Computed values

According to derived from a calculation of effective masses (r2SCAN on HSE06's structure, without spin-orbit coupling), stannite-type Cu2ZnSiTe4 has a complexity factor of the electrons of 2.2.